Simulation summary

1. 1T-molybdenum ditelluride (P-3m1), under 1 GPa: optB88-vdW (remark: doubtful: it includes the strain energy of another functional's geometry) enthalpy difference with respect to the 2H (trigonal prismatic) structure 170.4 meV atom⁻¹
2. NbS2 (P-3m1), at 8 GPa: GGA-PBEsol (remark: doubtful: it includes the strain energy of another functional's geometry) enthalpy difference with respect to the 2H (trigonal prismatic) structure -1.81 meV atom⁻¹